{"formula": "orthorhombic Cr₂FeO₈Sr₅", "sg": "Pmmm", "xc": "r2SCAN+U", "ρ_calc [g cm⁻³]": 5.16}
{"formula": "trigonal AgCl₆TeTl", "sg": "P312", "xc": "r2SCAN+rVV10", "ρ_calc [g cm⁻³]": 3.97, "energy above the convex hull of competing phases [meV atom⁻¹]": 49, "crystal binding energy relative to isolated atoms [eV/atom]": 2.61}
{"formula": "rhombohedral AgF₆Ru", "sg": "R3̄", "xc": "r2SCAN+rVV10", "ρ_calc [g cm⁻³]": 4.84, "energy above the convex hull of competing phases [meV atom⁻¹]": -73, "crystal binding energy relative to isolated atoms [eV/atom]": 3.75}
{"formula": "Pt2ZrAl", "sg": "P63/mmc", "xc": "r2SCAN", "ρ_calc [g cm⁻³]": 12.30, "energy above the convex hull of competing phases [meV atom⁻¹]": -53, "crystal binding energy relative to isolated atoms [eV/atom]": 6.40, "density of states at the Fermi energy [per eV per atom]": 0.57}
{"formula": "monoclinic CuF₆Mn₂", "sg": "P2₁/c", "xc": "r2SCAN+U", "ρ_calc [g cm⁻³]": 4.22, "energy above the convex hull of competing phases [meV atom⁻¹]": 2}
{"formula": "NaF", "sg": "Cmmm", "xc": "r2SCAN", "ρ_calc [g cm⁻³]": 2.57, "energy above the convex hull of competing phases [meV atom⁻¹]": 64, "crystal binding energy relative to isolated atoms [eV/atom]": 3.86, "measured": "NaF (Fm-3m): cohesive energy 760 kJ/mol (atomization energy of the solid, per formula unit); NaF (NaCl structure, Fm-3m): density 2.8045 g/cm³ (295 K)"}
{"formula": "cubic Ag₃MnO₄", "sg": "P4̄3n", "xc": "r2SCAN+U", "ρ_calc [g cm⁻³]": 6.58}
{"formula": "hexagonal AsMg₂PRb₂", "sg": "P6̄m2", "xc": "r2SCAN+rVV10", "ρ_calc [g cm⁻³]": 2.96, "energy above the convex hull of competing phases [meV atom⁻¹]": 160, "crystal binding energy relative to isolated atoms [eV/atom]": 2.64}
{"formula": "tetragonal BaH₅La", "sg": "I4₁md", "xc": "r2SCAN", "ρ_calc [g cm⁻³]": 4.61, "energy above the convex hull of competing phases [meV atom⁻¹]": 14, "crystal binding energy relative to isolated atoms [eV/atom]": 3.17}
{"formula": "monoclinic dicopper tin trisulfide (Cu₂SnS₃)", "sg": "C2", "xc": "r2SCAN+rVV10", "ρ_calc [g cm⁻³]": 4.79, "energy above the convex hull of competing phases [meV atom⁻¹]": 39, "crystal binding energy relative to isolated atoms [eV/atom]": 3.90, "density of states at the Fermi energy [per eV per atom]": 0.02, "measured": "Cu2SnS3 (cubic, F-43m): density 4.69 g/cm³ (X-ray density)"}
{"formula": "K3As2F9", "sg": "R32", "xc": "r2SCAN+rVV10", "ρ_calc [g cm⁻³]": 2.79, "crystal binding energy relative to isolated atoms [eV/atom]": 3.71}
{"formula": "cubic CrK₂O₆Re", "sg": "Fm3̄m", "xc": "HSE06", "ρ_calc [g cm⁻³]": 5.92}